{"formula": "vacant O site near the interface of the HfO2/SiO2 stack on the (001) face of Si", "case": "2.2 Å deep in a-SiO2 on the lower Si(001) face, interface 4, 2 Si neighbours", "xc": "HISS", "remark": "one site in one model; one charge is only metastable; a nearby site is lower; a lower state of another sort isn't counted; the same calculation in HSE06 missed its lab check", "(+2/+1) charge transition level above the Si VBM [eV]": -0.58}